Relaxed structures from a DFT study of Nb at the coincidence interface of Ru(0001) with β-Si3N4(0001)

They can include metastable forms and reference structures, such as a clean host or a free molecule. Learned potentials proposed many of the starting structures, and made any amorphous part.

A periodic cell (N96NbRu149Si72), relaxed in r2SCAN with the first 67 atoms held:
318
Lattice="13.5215 0 0 -6.7608 11.71 0 0 0 24.551" pbc="T T T"
Ru 2.24 0.791 0.638
Ru 4.955 5.45 0.638
Ru -3.128 5.488 0.618
Ru -0.438 5.472 0.638
Ru 6.314 7.772 0.618
Ru -3.189 10.163 0.618
Ru 4.944 0.763 0.735
Ru -0.457 0.888 0.662
Ru -1.814 3.144 0.735
Ru 6.22 3.066 0.662
Ru 9.002 3.11 0.68
Ru 7.588 5.405 0.707
Ru -1.715 7.775 0.707
Ru 0.995 7.759 0.662
Ru 3.627 7.806 0.735
Ru -0.434 10.147 0.68
Ru -5.877 10.243 0.707
Ru 4.95 10.166 0.68
Ru 7.614 0.785 0.839
Ru 10.392 0.82 0.839
Ru 3.578 3.05 0.823
Ru 0.849 3.183 0.823
Ru 2.329 5.48 0.823
Ru -4.508 7.808 0.788
Ru 2.273 10.108 0.839
N 11.282 1.07 21.818
N 2.063 1.39 21.819
N 6.953 1.432 21.818
N 4.525 4.998 21.819
N 0.169 5.326 21.819
N 8.827 5.316 21.804
N -2.257 8.893 21.804
N 2.044 9.211 21.818
N 6.948 9.215 21.804
Si 9.543 3.704 21.879
Si -1.563 5.524 21.944
Si 5.563 6.399 21.944
Si 5.194 9.401 21.879
Si -1.219 10.318 21.879
Si -4.003 11.5 21.944
N 4.497 0.027 22.009
Si 5.221 1.648 21.953
Si -1.186 2.462 21.953
N -2.228 3.9 22.009
Si 2.723 7.603 21.953
N 4.488 7.787 22.009
N 9.013 0.001 23.216
Si 10.805 0.17 23.215
Si 7.971 1.469 23.215
N 8.974 2.833 23.203
N 2.252 3.904 23.213
Si 8.375 6.158 23.232
N -4.508 7.808 23.184
Si -2.761 8.08 23.232
Si 7.904 9.185 23.232
Si 1.502 10.075 23.215
N -0.181 10.261 23.203
N 4.724 10.329 23.203
Si 1.597 2.174 23.281
Si 4.079 4.202 23.281
Si 1.082 5.337 23.281
N -0.166 2.264 23.372
N 4.882 2.631 23.372
N -2.109 6.414 23.38
N 6.606 6.427 23.38
N 2.041 6.818 23.372
N -4.501 10.583 23.38
Ru 10.339 3.92 2.736
Ru 4.986 8.604 2.735
Ru -1.803 10.902 2.736
Ru 0.915 1.544 2.777
Ru 3.596 1.51 2.805
Ru 6.29 1.571 2.787
Ru 11.735 1.58 2.788
Ru -0.494 3.941 2.805
Ru 2.253 3.906 2.818
Ru 4.968 3.927 2.778
Ru 7.652 3.891 2.761
Ru -1.826 6.239 2.84
Ru 0.878 6.247 2.779
Ru 9.012 6.204 2.767
Ru 3.657 6.267 2.807
Ru 6.314 6.273 2.837
Ru -3.113 8.611 2.756
Ru -0.433 8.588 2.764
Ru 2.258 8.569 2.786
Ru 7.625 8.616 2.755
Ru -4.487 10.919 2.84
Ru 6.3 10.948 2.762
Ru 8.994 1.586 2.864
Ru 0.895 10.903 2.862
Ru 3.633 10.941 2.862
Ru -0.454 0.787 4.921
Ru 2.249 0.78 4.905
Ru 4.96 0.776 4.932
Ru 7.645 0.781 4.932
Ru 10.368 0.798 4.932
Ru 0.886 3.12 4.923
Ru 3.617 3.119 4.924
Ru 6.308 3.122 4.924
Ru 9.013 3.147 4.931
Ru 11.709 3.123 4.933
Ru -0.453 5.471 4.907
Ru 2.251 5.481 4.923
Ru 4.959 5.465 4.906
Ru 7.664 5.461 4.904
Ru 10.354 5.458 4.919
Ru -4.51 7.81 4.901
Ru -1.802 7.818 4.912
Ru 0.901 7.809 4.927
Ru 3.608 7.82 4.932
Ru 6.303 7.823 4.924
Ru -0.471 10.143 4.924
Ru 2.26 10.139 4.932
Ru 4.973 10.139 4.922
Ru -3.143 10.153 4.917
Ru 7.648 10.156 4.901
Ru 2.254 3.91 7.041
Ru -3.158 8.595 7.032
Ru 7.664 8.586 7.036
Ru 0.901 1.572 7.087
Ru 3.609 1.587 7.09
Ru 6.314 1.587 7.087
Ru 9.02 1.57 7.093
Ru 11.736 1.553 7.087
Ru -0.437 3.895 7.093
Ru 4.956 3.903 7.084
Ru 7.675 3.904 7.054
Ru 10.371 3.888 7.059
Ru 3.585 6.247 7.087
Ru -1.798 6.263 7.07
Ru 0.908 6.25 7.087
Ru 6.309 6.254 7.061
Ru 9.02 6.264 7.061
Ru -0.457 8.599 7.073
Ru 2.234 8.585 7.09
Ru 4.941 8.595 7.073
Ru -4.513 10.934 7.077
Ru 0.899 10.936 7.086
Ru 3.602 10.93 7.087
Ru 6.302 10.933 7.061
Ru -1.791 10.95 7.069
Ru 4.932 5.448 9.142
Ru 7.721 5.46 9.138
Ru 10.343 5.465 9.145
Ru 6.323 7.825 9.148
Ru -3.15 10.147 9.142
Ru 7.621 10.111 9.143
Ru -0.429 0.757 9.239
Ru 2.248 0.808 9.159
Ru 7.661 0.793 9.211
Ru 10.377 0.773 9.21
Ru 4.961 0.859 9.205
Ru -1.746 3.089 9.199
Ru 9.016 3.132 9.216
Ru 6.331 3.164 9.244
Ru -0.429 5.457 9.151
Ru -4.516 7.824 9.18
Ru 0.859 7.807 9.248
Ru 3.54 7.779 9.209
Ru -1.842 7.862 9.163
Ru 2.238 10.146 9.216
Ru -0.446 10.159 9.209
Ru 4.945 10.159 9.206
Ru 0.901 3.096 9.261
Ru 3.636 3.143 9.26
Ru 2.224 5.486 9.26
Ru -1.844 6.272 11.115
Ru 6.345 6.266 11.087
Ru -4.518 10.882 11.107
Ru 10.496 3.872 11.232
Ru 4.897 8.481 11.219
Ru -1.864 11.057 11.219
Ru 11.724 1.416 11.28
Ru 9.04 1.518 11.257
Ru 6.426 1.632 11.284
Ru 2.258 3.906 11.254
Ru 7.7 3.97 11.311
Ru -0.548 8.562 11.327
Ru 7.587 8.613 11.308
Ru -3.11 8.66 11.315
Ru 2.133 8.657 11.287
Ru 3.545 10.937 11.26
Ru 6.374 10.882 11.316
Ru 0.93 10.976 11.263
Ru 0.971 1.513 11.356
Ru 3.563 1.663 11.382
Ru -0.348 3.911 11.376
Ru 4.979 3.998 11.35
Ru 0.826 6.221 11.355
Ru 3.546 6.166 11.378
Nb 9.039 6.264 11.554
N 2.107 1.388 13.22
N 4.529 5.028 13.226
N 0.152 5.293 13.22
N -2.147 8.774 13.229
N 7.017 9.36 13.232
N 11.326 1.196 13.32
N 6.824 1.389 13.325
Si 5.114 1.553 13.33
Si -1.199 2.595 13.325
Si 9.389 3.697 13.327
N 8.725 5.284 13.347
Si -1.588 5.573 13.287
Si 5.661 6.376 13.283
Si 2.881 7.545 13.33
N 2.167 9.107 13.323
Si 5.311 9.524 13.312
Si -1.144 10.168 13.308
Si -4.041 11.448 13.279
N 11.153 3.952 13.374
N 4.652 7.87 13.358
N -2.246 11.567 13.357
N 2.261 3.903 14.516
Si 10.773 0.247 14.625
Si 7.922 1.38 14.633
Si 1.578 2.293 14.618
Si 3.998 4.116 14.619
Si 1.206 5.299 14.615
N -4.495 7.801 14.579
Si -2.735 7.97 14.644
Si 8.003 9.245 14.643
Si 1.606 10.058 14.626
N 2.26 11.702 14.55
N -0.167 2.512 14.724
N 4.673 2.492 14.727
N 8.945 2.813 14.729
Si 8.29 6.204 14.724
N 2.276 6.696 14.724
N -0.15 10.224 14.707
N 4.751 10.356 14.707
N -4.504 10.647 14.744
N -2.035 6.386 14.751
N 6.568 6.375 14.764
N 4.523 0 16.111
N 11.275 1.051 16.112
N 2.029 1.43 16.097
N 6.975 1.417 16.119
Si 5.226 1.621 16.144
Si -1.199 2.468 16.141
Si 9.508 3.699 16.135
N 11.271 3.889 16.119
N 4.514 4.938 16.101
N 0.234 5.337 16.097
N 8.793 5.32 16.144
Si -1.527 5.504 16.149
Si 2.748 7.61 16.143
N 4.505 7.812 16.115
N -2.238 8.843 16.095
N 2.044 9.225 16.115
N 6.992 9.243 16.093
Si 5.23 9.431 16.118
Si -1.195 10.274 16.118
Si -3.997 11.53 16.144
Si 5.538 6.378 16.154
Si 10.776 0.191 17.537
Si 7.97 1.419 17.544
Si 1.542 2.285 17.538
N 2.256 3.901 17.522
Si 4.013 4.09 17.54
Si 1.215 5.328 17.539
N -4.504 7.805 17.524
Si -2.744 7.99 17.532
Si 7.978 9.236 17.532
Si 1.546 10.088 17.538
N 2.258 11.706 17.53
N -0.216 2.455 17.581
N 4.744 2.482 17.583
N 9.001 2.857 17.568
Si 8.297 6.189 17.562
N -2.01 6.379 17.581
N 6.534 6.361 17.59
N 2.242 6.765 17.582
N -0.216 10.26 17.555
N 4.749 10.29 17.553
N -4.515 10.677 17.578
N 4.506 0.001 19.029
N 11.289 1.034 18.98
N 2.019 1.421 18.983
N 6.982 1.447 18.984
Si 5.222 1.619 19.028
Si -1.206 2.474 19.026
Si 9.516 3.711 18.999
N -2.249 3.903 19.032
N 4.52 4.939 18.985
N 0.225 5.346 18.983
N 8.778 5.322 18.988
Si -1.535 5.518 19.025
Si 5.546 6.378 19.029
Si 2.748 7.614 19.028
N 4.506 7.804 19.032
N -2.237 8.841 18.969
N 2.014 9.222 18.982
N 6.986 9.254 18.968
Si 5.222 9.42 18.99
Si -1.211 10.284 18.989
Si -4.009 11.522 19.023
N 9.015 -0.001 20.439
Si 10.777 0.181 20.408
Si 7.977 1.434 20.41
Si 1.539 2.285 20.418
N 9.02 2.862 20.425
N 2.253 3.903 20.442
Si 4.011 4.093 20.419
Si 1.21 5.33 20.419
Si 8.296 6.197 20.407
N -4.508 7.808 20.419
Si -2.752 7.993 20.398
Si 7.976 9.236 20.399
Si 1.529 10.093 20.408
N -0.23 10.28 20.42
N 4.734 10.274 20.419
N -0.216 2.462 20.471
N 4.736 2.485 20.47
N -2.028 6.382 20.467
N 6.54 6.375 20.47
N 2.24 6.762 20.471
N -4.512 10.666 20.467

A periodic cell (N96NbRu149Si72), relaxed in r2SCAN with the first 67 atoms held:
318
Lattice="13.5215 0 0 -6.7608 11.71 0 0 0 24.551" pbc="T T T"
Ru 2.24 0.791 0.638
Ru 4.955 5.45 0.638
Ru -3.128 5.488 0.618
Ru -0.438 5.472 0.638
Ru 6.314 7.772 0.618
Ru -3.189 10.163 0.618
Ru 4.944 0.763 0.735
Ru -0.457 0.888 0.662
Ru -1.814 3.144 0.735
Ru 6.22 3.066 0.662
Ru 9.002 3.11 0.68
Ru 7.588 5.405 0.707
Ru -1.715 7.775 0.707
Ru 0.995 7.759 0.662
Ru 3.627 7.806 0.735
Ru -0.434 10.147 0.68
Ru -5.877 10.243 0.707
Ru 4.95 10.166 0.68
Ru 7.614 0.785 0.839
Ru 10.392 0.82 0.839
Ru 3.578 3.05 0.823
Ru 0.849 3.183 0.823
Ru 2.329 5.48 0.823
Ru -4.508 7.808 0.788
Ru 2.273 10.108 0.839
N 11.282 1.07 21.818
N 2.063 1.39 21.819
N 6.953 1.432 21.818
N 4.525 4.998 21.819
N 0.169 5.326 21.819
N 8.827 5.316 21.804
N -2.257 8.893 21.804
N 2.044 9.211 21.818
N 6.948 9.215 21.804
Si 9.543 3.704 21.879
Si -1.563 5.524 21.944
Si 5.563 6.399 21.944
Si 5.194 9.401 21.879
Si -1.219 10.318 21.879
Si -4.003 11.5 21.944
N 4.497 0.027 22.009
Si 5.221 1.648 21.953
Si -1.186 2.462 21.953
N -2.228 3.9 22.009
Si 2.723 7.603 21.953
N 4.488 7.787 22.009
N 9.013 0.001 23.216
Si 10.805 0.17 23.215
Si 7.971 1.469 23.215
N 8.974 2.833 23.203
N 2.252 3.904 23.213
Si 8.375 6.158 23.232
N -4.508 7.808 23.184
Si -2.761 8.08 23.232
Si 7.904 9.185 23.232
Si 1.502 10.075 23.215
N -0.181 10.261 23.203
N 4.724 10.329 23.203
Si 1.597 2.174 23.281
Si 4.079 4.202 23.281
Si 1.082 5.337 23.281
N -0.166 2.264 23.372
N 4.882 2.631 23.372
N -2.109 6.414 23.38
N 6.606 6.427 23.38
N 2.041 6.818 23.372
N -4.501 10.583 23.38
Ru 10.338 3.92 2.737
Ru 4.982 8.601 2.737
Ru -1.806 10.901 2.736
Ru 0.911 1.541 2.781
Ru 3.593 1.509 2.807
Ru 6.288 1.569 2.789
Ru 11.735 1.579 2.789
Ru -0.496 3.938 2.807
Ru 2.252 3.905 2.82
Ru 4.965 3.925 2.78
Ru 7.647 3.89 2.762
Ru -1.83 6.236 2.842
Ru 0.876 6.247 2.78
Ru 9.009 6.203 2.756
Ru 3.654 6.267 2.81
Ru 6.309 6.271 2.843
Ru -3.119 8.609 2.757
Ru -0.433 8.588 2.763
Ru 2.256 8.567 2.788
Ru 7.621 8.614 2.757
Ru -4.492 10.917 2.844
Ru 6.299 10.948 2.762
Ru 8.991 1.583 2.864
Ru 0.89 10.903 2.862
Ru 3.63 10.939 2.867
Ru 2.243 0.777 4.911
Ru 4.954 0.772 4.936
Ru 7.64 0.778 4.942
Ru 10.365 0.788 4.931
Ru 13.059 0.781 4.934
Ru 0.88 3.116 4.925
Ru 3.61 3.115 4.927
Ru 6.302 3.121 4.927
Ru 9.006 3.144 4.922
Ru 11.701 3.122 4.937
Ru -0.46 5.469 4.906
Ru 2.247 5.48 4.926
Ru 4.955 5.464 4.912
Ru 7.658 5.457 4.903
Ru 10.349 5.453 4.919
Ru -1.807 7.816 4.901
Ru 0.896 7.805 4.93
Ru 3.603 7.818 4.943
Ru 6.296 7.818 4.921
Ru 9.005 7.808 4.902
Ru -3.151 10.147 4.921
Ru -0.478 10.142 4.925
Ru 2.257 10.137 4.934
Ru 4.963 10.136 4.927
Ru 7.645 10.148 4.907
Ru 2.246 3.906 7.044
Ru 9.009 6.264 7.041
Ru -3.182 8.584 7.041
Ru 7.662 8.578 7.045
Ru 11.727 1.545 7.093
Ru 0.888 1.566 7.097
Ru 3.6 1.583 7.095
Ru 6.305 1.582 7.098
Ru 9.004 1.562 7.079
Ru -0.445 3.891 7.09
Ru 4.943 3.902 7.09
Ru 7.657 3.905 7.064
Ru 10.363 3.888 7.067
Ru 0.897 6.243 7.087
Ru 3.578 6.244 7.099
Ru 6.307 6.244 7.083
Ru -1.81 6.253 7.076
Ru -0.463 8.596 7.061
Ru 2.231 8.581 7.095
Ru 4.928 8.594 7.076
Ru -4.524 10.929 7.082
Ru -1.808 10.945 7.071
Ru 0.884 10.939 7.078
Ru 3.595 10.924 7.119
Ru 6.289 10.927 7.067
Ru 7.714 5.459 9.149
Ru 10.337 5.466 9.143
Ru -1.842 7.864 9.146
Ru -3.17 10.131 9.147
Ru 2.24 0.806 9.162
Ru 7.663 0.789 9.222
Ru 10.349 0.761 9.206
Ru 4.945 0.851 9.211
Ru -1.762 3.086 9.201
Ru 9.007 3.113 9.198
Ru 6.311 3.164 9.243
Ru -0.443 5.453 9.16
Ru 4.928 5.452 9.165
Ru 0.837 7.796 9.234
Ru 3.533 7.781 9.223
Ru 6.305 7.819 9.151
Ru 8.998 7.805 9.228
Ru 7.607 10.1 9.156
Ru -0.462 10.151 9.201
Ru 2.23 10.159 9.227
Ru 13.078 0.739 9.253
Ru 0.891 3.089 9.259
Ru 3.623 3.139 9.266
Ru 2.21 5.479 9.26
Ru 4.918 10.161 9.252
Ru -1.856 6.271 11.108
Ru 6.359 6.261 11.111
Ru -4.525 10.887 11.114
Ru 10.481 3.9 11.21
Ru 4.882 8.46 11.236
Ru -1.9 11.038 11.214
Ru 11.72 1.425 11.257
Ru 6.406 1.648 11.283
Ru 8.998 1.56 11.27
Ru 2.24 3.905 11.258
Ru 7.678 3.999 11.317
Ru 0.805 6.202 11.346
Ru 9.033 6.193 11.308
Ru -3.134 8.63 11.305
Ru -0.565 8.573 11.325
Ru 2.111 8.606 11.264
Ru 7.598 8.589 11.304
Ru 6.396 10.871 11.345
Ru 0.838 10.992 11.278
Ru 0.952 1.504 11.368
Ru 3.552 1.664 11.391
Ru -0.369 3.895 11.355
Ru 4.959 3.991 11.354
Ru 3.536 6.162 11.373
Nb 3.454 10.887 11.601
N 2.112 1.392 13.224
N 4.513 5.028 13.225
N 0.159 5.301 13.215
N 8.691 5.29 13.232
N -2.128 8.762 13.212
N 7.049 9.356 13.235
N 11.295 1.135 13.302
N 6.826 1.377 13.328
Si 5.114 1.543 13.332
Si -1.215 2.552 13.31
Si 9.384 3.72 13.307
Si -1.578 5.563 13.275
Si 5.647 6.367 13.286
Si 2.906 7.623 13.307
N 2.362 9.301 13.278
Si 5.353 9.517 13.349
Si -1.125 10.162 13.295
Si -4.037 11.449 13.284
N 11.155 3.94 13.352
N 4.675 7.876 13.37
N -2.241 11.555 13.36
N 2.256 3.921 14.52
N 9.037 0.025 14.574
Si 7.927 1.407 14.632
Si 1.574 2.302 14.616
Si 3.996 4.114 14.617
Si 1.215 5.333 14.6
Si 8.3 6.205 14.644
N -4.482 7.804 14.584
Si -2.729 7.965 14.628
Si 1.631 10.098 14.629
Si 10.794 0.249 14.666
N -0.18 2.493 14.711
N 4.674 2.491 14.725
N 8.943 2.84 14.713
N -2.034 6.379 14.735
N 6.574 6.372 14.749
N 2.254 6.773 14.687
Si 8.025 9.239 14.653
N -0.128 10.211 14.697
N 4.792 10.369 14.74
N -4.496 10.651 14.751
N 4.535 0.001 16.109
N 11.285 1.065 16.132
N 2.034 1.438 16.096
N 6.983 1.43 16.117
Si 5.232 1.625 16.144
Si -1.191 2.481 16.143
Si 9.512 3.717 16.122
N -2.243 3.897 16.111
N 4.514 4.945 16.095
N 8.798 5.332 16.098
N 0.245 5.353 16.086
Si -1.519 5.511 16.138
Si 5.551 6.38 16.145
Si 2.758 7.63 16.135
N 4.516 7.816 16.117
N -2.223 8.84 16.082
N 2.064 9.248 16.11
N 7.006 9.238 16.101
Si 5.25 9.432 16.14
Si -1.183 10.27 16.11
Si -3.989 11.536 16.146
N 9.026 0.006 17.534
Si 7.978 1.431 17.542
Si 1.55 2.292 17.539
N 2.262 3.909 17.521
Si 4.018 4.096 17.537
Si 1.221 5.337 17.532
Si 8.308 6.194 17.532
N -4.492 7.808 17.523
Si -2.735 7.994 17.523
Si 7.991 9.237 17.537
Si 1.554 10.098 17.539
Si 10.783 0.197 17.551
N -0.208 2.467 17.582
N 4.748 2.487 17.58
N 9.007 2.87 17.556
N -2.002 6.383 17.572
N 6.544 6.36 17.58
N 2.248 6.777 17.57
N -0.208 10.263 17.551
N 4.758 10.296 17.566
N -4.506 10.682 17.579
N 4.513 0.005 19.028
N 11.296 1.04 18.988
N 2.024 1.426 18.984
N 6.987 1.454 18.981
Si 5.227 1.623 19.026
Si -1.2 2.481 19.027
Si 9.52 3.718 18.992
N -2.244 3.908 19.029
N 4.525 4.942 18.982
N 8.784 5.328 18.971
N 0.231 5.353 18.977
Si -1.53 5.523 19.019
Si 5.555 6.379 19.023
Si 2.754 7.617 19.023
N 4.513 7.805 19.03
N -2.23 8.843 18.964
N 2.021 9.227 18.98
N 6.993 9.254 18.97
Si 5.23 9.421 18.997
Si -1.205 10.287 18.986
Si -4.004 11.526 19.025
N 9.017 0.001 20.439
Si 10.779 0.182 20.411
Si 7.979 1.438 20.41
Si 1.542 2.288 20.419
N 9.022 2.867 20.42
N 2.256 3.906 20.441
Si 4.013 4.096 20.417
Si 1.211 5.333 20.417
Si 8.3 6.197 20.399
N -4.503 7.809 20.418
Si -2.748 7.994 20.395
Si 7.98 9.235 20.401
Si 1.531 10.094 20.408
N -0.228 10.282 20.419
N 4.736 10.275 20.422
N -0.213 2.466 20.472
N 4.739 2.488 20.469
N -2.025 6.383 20.463
N 6.543 6.375 20.468
N 2.242 6.765 20.467
N -4.508 10.668 20.466

A periodic cell (N96NbRu149Si72), relaxed in r2SCAN with the first 67 atoms held:
318
Lattice="13.5215 0 0 -6.7608 11.71 0 0 0 24.551" pbc="T T T"
Ru 2.24 0.791 0.638
Ru 4.955 5.45 0.638
Ru -3.128 5.488 0.618
Ru -0.438 5.472 0.638
Ru 6.314 7.772 0.618
Ru -3.189 10.163 0.618
Ru 4.944 0.763 0.735
Ru -0.457 0.888 0.662
Ru -1.814 3.144 0.735
Ru 6.22 3.066 0.662
Ru 9.002 3.11 0.68
Ru 7.588 5.405 0.707
Ru -1.715 7.775 0.707
Ru 0.995 7.759 0.662
Ru 3.627 7.806 0.735
Ru -0.434 10.147 0.68
Ru -5.877 10.243 0.707
Ru 4.95 10.166 0.68
Ru 7.614 0.785 0.839
Ru 10.392 0.82 0.839
Ru 3.578 3.05 0.823
Ru 0.849 3.183 0.823
Ru 2.329 5.48 0.823
Ru -4.508 7.808 0.788
Ru 2.273 10.108 0.839
N 11.282 1.07 21.818
N 2.063 1.39 21.819
N 6.953 1.432 21.818
N 4.525 4.998 21.819
N 0.169 5.326 21.819
N 8.827 5.316 21.804
N -2.257 8.893 21.804
N 2.044 9.211 21.818
N 6.948 9.215 21.804
Si 9.543 3.704 21.879
Si -1.563 5.524 21.944
Si 5.563 6.399 21.944
Si 5.194 9.401 21.879
Si -1.219 10.318 21.879
Si -4.003 11.5 21.944
N 4.497 0.027 22.009
Si 5.221 1.648 21.953
Si -1.186 2.462 21.953
N -2.228 3.9 22.009
Si 2.723 7.603 21.953
N 4.488 7.787 22.009
N 9.013 0.001 23.216
Si 10.805 0.17 23.215
Si 7.971 1.469 23.215
N 8.974 2.833 23.203
N 2.252 3.904 23.213
Si 8.375 6.158 23.232
N -4.508 7.808 23.184
Si -2.761 8.08 23.232
Si 7.904 9.185 23.232
Si 1.502 10.075 23.215
N -0.181 10.261 23.203
N 4.724 10.329 23.203
Si 1.597 2.174 23.281
Si 4.079 4.202 23.281
Si 1.082 5.337 23.281
N -0.166 2.264 23.372
N 4.882 2.631 23.372
N -2.109 6.414 23.38
N 6.606 6.427 23.38
N 2.041 6.818 23.372
N -4.501 10.583 23.38
Ru 10.343 3.921 2.737
Ru 4.988 8.602 2.736
Ru -1.8 10.901 2.736
Ru 0.919 1.542 2.788
Ru 3.597 1.509 2.802
Ru 6.292 1.57 2.788
Ru 11.737 1.579 2.785
Ru -0.491 3.94 2.805
Ru 2.258 3.906 2.821
Ru 4.97 3.925 2.78
Ru 7.654 3.89 2.762
Ru -1.824 6.235 2.843
Ru 0.881 6.245 2.776
Ru 9.015 6.202 2.757
Ru 3.661 6.264 2.807
Ru 6.316 6.271 2.841
Ru -3.113 8.607 2.755
Ru -0.428 8.588 2.761
Ru 2.262 8.567 2.785
Ru 7.627 8.613 2.756
Ru -4.485 10.917 2.839
Ru 6.304 10.946 2.763
Ru 8.997 1.584 2.863
Ru 0.898 10.903 2.861
Ru 3.637 10.94 2.86
Ru -0.448 0.782 4.925
Ru 2.254 0.775 4.912
Ru 4.968 0.771 4.932
Ru 7.653 0.779 4.93
Ru 10.373 0.794 4.93
Ru 0.892 3.115 4.918
Ru 3.622 3.114 4.927
Ru 6.317 3.121 4.923
Ru 9.021 3.144 4.923
Ru 11.714 3.121 4.939
Ru -0.449 5.47 4.905
Ru 2.259 5.482 4.926
Ru 4.968 5.463 4.909
Ru 7.67 5.457 4.905
Ru 10.361 5.452 4.922
Ru -4.504 7.806 4.905
Ru -1.795 7.814 4.898
Ru 0.908 7.805 4.923
Ru 3.615 7.817 4.931
Ru 6.309 7.818 4.92
Ru -3.136 10.142 4.908
Ru -0.466 10.141 4.92
Ru 2.268 10.136 4.929
Ru 4.976 10.133 4.922
Ru 7.654 10.149 4.908
Ru 2.27 3.903 7.035
Ru 9.029 6.261 7.046
Ru -3.16 8.58 7.04
Ru 0.913 1.567 7.107
Ru 3.622 1.587 7.075
Ru 6.329 1.584 7.087
Ru 9.031 1.563 7.09
Ru 11.739 1.561 7.078
Ru -0.438 3.891 7.081
Ru 4.966 3.9 7.09
Ru 7.683 3.901 7.07
Ru 10.385 3.885 7.076
Ru 0.916 6.244 7.086
Ru 3.6 6.241 7.089
Ru 6.328 6.24 7.08
Ru -1.792 6.252 7.077
Ru -0.444 8.595 7.06
Ru 2.245 8.579 7.085
Ru 4.953 8.586 7.071
Ru 7.681 8.577 7.051
Ru -4.506 10.916 7.067
Ru -1.786 10.943 7.061
Ru 0.909 10.935 7.079
Ru 3.616 10.927 7.088
Ru 6.315 10.917 7.057
Ru -3.156 5.468 9.149
Ru -1.814 7.859 9.146
Ru -3.136 10.124 9.13
Ru -0.418 0.738 9.211
Ru 2.267 0.787 9.16
Ru 4.981 0.846 9.201
Ru 7.683 0.791 9.213
Ru 10.389 0.77 9.217
Ru -1.716 3.074 9.231
Ru 0.917 3.099 9.231
Ru 9.029 3.109 9.216
Ru 6.345 3.16 9.248
Ru -0.419 5.45 9.155
Ru 4.953 5.451 9.16
Ru 7.737 5.454 9.155
Ru -4.494 7.804 9.231
Ru 0.872 7.799 9.24
Ru 3.551 7.777 9.207
Ru 6.333 7.81 9.153
Ru 2.252 10.143 9.208
Ru 4.953 10.147 9.208
Ru 7.634 10.101 9.159
Ru -0.435 10.156 9.198
Ru 3.639 3.139 9.252
Ru 2.235 5.484 9.253
Ru -1.827 6.279 11.108
Ru 6.373 6.257 11.116
Ru -4.494 10.825 11.122
Ru 2.286 3.921 11.246
Ru 10.506 3.914 11.223
Ru 4.908 8.454 11.218
Ru -1.857 11.024 11.206
Ru 11.735 1.418 11.302
Ru 9.048 1.502 11.273
Ru 3.657 1.636 11.287
Ru 6.452 1.635 11.286
Ru 7.707 4.001 11.338
Ru 0.838 6.215 11.349
Ru 9.055 6.188 11.306
Ru -3.095 8.625 11.303
Ru -0.532 8.565 11.307
Ru 2.135 8.648 11.279
Ru 7.613 8.582 11.313
Ru 6.378 10.82 11.333
Ru 3.564 10.931 11.262
Ru 0.946 10.964 11.255
Ru -0.321 3.878 11.427
Ru 4.972 3.984 11.357
Ru 3.561 6.169 11.367
Nb 0.991 1.479 11.494
N 4.498 5.033 13.224
N 0.141 5.295 13.219
N 8.654 5.296 13.223
N -2.17 8.788 13.236
N 6.988 9.386 13.221
N 11.277 1.24 13.336
N 2.044 1.39 13.315
N 6.817 1.395 13.327
Si 5.115 1.577 13.33
Si 9.363 3.732 13.313
Si -1.594 5.605 13.285
Si 5.619 6.389 13.281
Si 2.853 7.564 13.325
N 2.145 9.13 13.319
Si 5.275 9.549 13.31
Si -1.176 10.182 13.312
Si -4.066 11.468 13.289
N -2.271 11.598 13.342
Si -1.243 2.638 13.361
N 11.12 3.999 13.37
N 4.623 7.89 13.356
N 2.241 3.914 14.545
N 9.002 0.009 14.56
Si 10.751 0.268 14.637
Si 7.91 1.399 14.634
Si 3.978 4.127 14.624
Si 1.19 5.312 14.621
Si 8.265 6.216 14.638
N 8.998 7.817 14.577
Si -2.769 7.986 14.644
Si 7.982 9.258 14.637
Si 1.585 10.076 14.625
Si 1.543 2.315 14.684
N 4.661 2.506 14.727
N 8.922 2.841 14.713
N -2.054 6.407 14.749
N 6.543 6.39 14.745
N 2.256 6.712 14.72
N -0.173 10.242 14.705
N 4.733 10.378 14.713
N -0.202 2.538 14.757
N -4.519 10.656 14.752
N 4.506 0.012 16.111
N 11.253 1.066 16.127
N 2.009 1.438 16.133
N 6.962 1.432 16.118
Si 5.212 1.632 16.145
Si 9.483 3.722 16.122
N 11.248 3.907 16.123
N 4.499 4.95 16.102
N 8.77 5.339 16.09
N 0.216 5.353 16.099
Si -1.546 5.521 16.147
Si 5.526 6.391 16.146
Si 2.733 7.623 16.14
N 4.489 7.825 16.111
N -2.257 8.855 16.096
N 2.026 9.237 16.112
N 6.973 9.257 16.091
Si 5.215 9.445 16.12
Si -1.214 10.284 16.119
Si -1.227 2.485 16.168
Si -4.014 11.538 16.152
N 9.004 0.006 17.535
Si 10.76 0.199 17.547
Si 7.958 1.431 17.541
N 2.242 3.911 17.532
Si 4.001 4.1 17.542
Si 1.201 5.339 17.54
Si 8.287 6.199 17.529
N 9.005 7.814 17.52
Si -2.758 8.002 17.532
Si 7.965 9.242 17.529
Si 1.532 10.097 17.539
Si 1.527 2.296 17.565
N -0.232 2.469 17.599
N 4.732 2.491 17.584
N 8.985 2.874 17.556
N -2.024 6.39 17.582
N 6.524 6.37 17.578
N 2.231 6.775 17.579
N -0.229 10.268 17.554
N 4.735 10.299 17.558
N -4.526 10.682 17.584
N 4.498 0.007 19.03
N 11.278 1.04 18.988
N 2.011 1.426 18.997
N 6.974 1.455 18.984
Si 5.214 1.625 19.028
Si -1.218 2.481 19.038
Si 9.505 3.72 18.991
N 11.262 3.91 19.035
N 4.514 4.945 18.986
N 8.769 5.331 18.966
N 0.216 5.356 18.985
Si -1.545 5.525 19.025
Si 5.542 6.383 19.024
Si 2.742 7.62 19.025
N 4.5 7.808 19.029
N -2.246 8.847 18.97
N 2.007 9.228 18.98
N 6.978 9.258 18.968
Si 5.215 9.425 18.991
Si -1.219 10.29 18.991
Si -4.017 11.526 19.027
N 9.01 0.002 20.441
Si 10.772 0.181 20.412
Si 7.973 1.439 20.408
Si 1.535 2.291 20.427
N 9.014 2.869 20.42
N 2.249 3.908 20.445
Si 4.008 4.097 20.42
Si 1.206 5.335 20.418
Si 8.294 6.197 20.398
N 9.011 7.809 20.418
Si -2.756 7.995 20.399
Si 7.972 9.236 20.397
Si 1.525 10.095 20.409
N -0.234 10.283 20.419
N 4.729 10.275 20.422
N -0.22 2.467 20.476
N 4.732 2.489 20.473
N -2.033 6.385 20.469
N 6.537 6.377 20.466
N 2.237 6.766 20.469
N -4.515 10.666 20.469
